Li2Fe4MoO8 in C2/m was studied in r2SCAN+U, where its density equals 4.96 g/cm³.
CsCoI4 in P-1 was studied in r2SCAN+U+rVV10, where its density equals 4.65 g/cm³ and its ΔE vs. competing phases equals 56 meV/atom.
BaNb3Sn5 in P6/mmm (non-spin-polarized) was studied in DFT (r2SCAN), where its density equals 7.38 g/cm³, its cohesive energy equals 4.48 eV per atom and its Fermi-level density of states equals 0.48 per eV per atom.
Within r2SCAN+U, MnPd2F6 in Aea2 is found to have a density of 5.33 g/cm³ and a ΔE vs. competing phases of 42 meV/atom.
MgFe3Ni3P4 in P-6m2 was studied in DFT (r2SCAN), where its density equals 6.24 g/cm³, its ΔE vs. competing phases equals 13 meV/atom, its cohesive energy equals 4.42 eV per atom and its Fermi-level density of states equals 0.57 per eV per atom.
magnesite (magnesium carbonate) was studied in DFT (r2SCAN), where its density equals 3.02 g/cm³ and its cohesive energy equals 5.78 eV per atom. Experiment gives it a density of 3 g/cm³ (magnesite) and a cohesive energy of 2725 kJ/mol, or 5.649 eV per atom (standard enthalpy of atomization).
Within DFT (r2SCAN), lithium silicofluoride (Li2SiF6) in P4_2/m is found to have a density of 2.60 g/cm³, a ΔE vs. competing phases of 52 meV/atom and a cohesive energy of 4.79 eV per atom. When Li2SiF6 (hexagonal, P321) is measured, the density is 2.8 g/cm³.
Within DFT (r2SCAN), ScNbCo4Be2 in P4/mmm is found to have a density of 6.87 g/cm³, a cohesive energy of 4.76 eV per atom and a Fermi-level density of states of 0.32 per eV per atom.
Ca2NiSi2 in C2/m was studied in DFT (r2SCAN), where its density equals 3.22 g/cm³, its ΔE vs. competing phases equals 62 meV/atom, its cohesive energy equals 4.18 eV per atom and its Fermi-level density of states equals 0.52 per eV per atom.
Within DFT (r2SCAN), α-lead tin tetrafluoride is found to have a density of 6.84 g/cm³, a ΔE vs. competing phases of 4 meV/atom and a cohesive energy of 4.09 eV per atom. Experiment gives it a density of 6.57 g/cm³ (tetragonal, X-ray density).
Sr2ScAlO5 in Ima2 was studied in DFT (r2SCAN), where its density equals 4.39 g/cm³ and its cohesive energy equals 6.23 eV per atom.
Na2CuP in Cmcm was studied in DFT (r2SCAN), where its density equals 3.01 g/cm³, its ΔE vs. competing phases equals -37 meV/atom and its cohesive energy equals 2.83 eV per atom.
Tl2Hg3Se4 in C2/c was studied in r2SCAN+rVV10, where its density equals 8.83 g/cm³, its ΔE vs. competing phases equals -22 meV/atom and its cohesive energy equals 2.30 eV per atom.
Tl2GeF6 in Fm-3m was studied in r2SCAN+rVV10, where its density equals 6.66 g/cm³, its ΔE vs. competing phases equals 14 meV/atom and its cohesive energy equals 4.04 eV per atom.
Within DFT (r2SCAN), CaYNiSi2 in Cmcm is found to have a density of 3.97 g/cm³, a cohesive energy of 4.72 eV per atom and a Fermi-level density of states of 0.39 per eV per atom.
Within DFT (r2SCAN), Ruddlesden–Popper Na2Eu2Ti3O10 is found to have a density of 5.26 g/cm³, a cohesive energy of 5.94 eV per atom and a Fermi-level density of states of 0.36 per eV per atom.
CuZn2GaTe4 in I-42m was studied in DFT (r2SCAN), where its density equals 5.76 g/cm³, its ΔE vs. competing phases equals 5 meV/atom and its cohesive energy equals 2.80 eV per atom.
Within r2SCAN+rVV10, CsVMoCl6 in P3m1 is found to have a density of 3.11 g/cm³ and a cohesive energy of 3.89 eV per atom.
titanous chloride (TiCl3) in Immm was studied in r2SCAN+rVV10, where its density equals 2.83 g/cm³, its ΔE vs. competing phases equals 58 meV/atom, its cohesive energy equals 4.14 eV per atom and its Fermi-level density of states equals 0.45 per eV per atom. As measured, TiCl3 (hexagonal) has a density of 2.64 g/cm³ (298 K). As measured, TiCl3 (phase not stated) has a cohesive energy of 3.93 eV per atom (heats of formation).
pyrite-type manganese diselenide was studied in DFT (r2SCAN), where its density equals 5.38 g/cm³, its ΔE vs. competing phases equals 46 meV/atom and its cohesive energy equals 3.39 eV per atom.
Within DFT (r2SCAN), triiron tetraoxide (Fe3O4) in Pmma is found to have a density of 5.16 g/cm³, a ΔE vs. competing phases of 48 meV/atom, a cohesive energy of 5.21 eV per atom and a Fermi-level density of states of 0.33 per eV per atom. Experimentally, Fe3O4 (Fd-3m) has a density of 5.2 g/cm³ (293 K) and a cohesive energy of 3364 kJ/mol (standard enthalpy of atomisation at 298 K).
Cr5F11 in Amm2 was studied in r2SCAN+U, where its density equals 3.48 g/cm³.
Within DFT (r2SCAN), Tm5NiAl2 in I4/mcm is found to have a density of 8.39 g/cm³, a ΔE vs. competing phases of 87 meV/atom and a Fermi-level density of states of 0.82 per eV per atom.
Within DFT (r2SCAN), Ruddlesden-Popper dibarium stannate in I4/mmm is found to have a density of 6.60 g/cm³, a ΔE vs. competing phases of -30 meV/atom and a cohesive energy of 5.28 eV per atom. As measured, Ba2SnO4 (I4/mmm) has a density of 6.4 g/cm³ (nanostructure, experimental, nanocrystalline powder, hydrostatic in toluene).
Within DFT (r2SCAN), Pd5InAs in P4/mmm is found to have a density of 10.60 g/cm³, a ΔE vs. competing phases of -46 meV/atom, a cohesive energy of 4.21 eV per atom and a Fermi-level density of states of 0.15 per eV per atom.
Within DFT (r2SCAN), LiFeN in Pmn2_1 is found to have a density of 3.99 g/cm³, a ΔE vs. competing phases of -7 meV/atom and a cohesive energy of 4.10 eV per atom.
Ba4Fe6O13 in I-43m was studied in r2SCAN+U, where its density equals 4.07 g/cm³ and its ΔE vs. competing phases equals 68 meV/atom.
Ag2Zr2F11 in Cmmm was studied in DFT (r2SCAN), where its density equals 4.17 g/cm³ and its cohesive energy equals 4.82 eV per atom.
Within DFT (r2SCAN), Hf4GaC3 in P3m1 is found to have a density of 11.79 g/cm³, a cohesive energy of 7.35 eV per atom and a Fermi-level density of states of 0.16 per eV per atom.
Cs2CoO3 in Cmcm was studied in r2SCAN+U+rVV10, where its density equals 4.73 g/cm³ and its ΔE vs. competing phases equals 25 meV/atom.
RaZrF6 in R-3 was studied in r2SCAN+rVV10, where its density equals 5.87 g/cm³, its ΔE vs. competing phases equals 38 meV/atom and its cohesive energy equals 5.78 eV per atom.
Within DFT (r2SCAN), RhBi3 in Pnma is found to have a density of 10.92 g/cm³, a ΔE vs. competing phases of 54 meV/atom, a cohesive energy of 3.19 eV per atom and a Fermi-level density of states of 0.53 per eV per atom. Measurements on it find a density of 11.34 g/cm³ (powder, 293 K, annealed at 250 C, immersion in CCl4).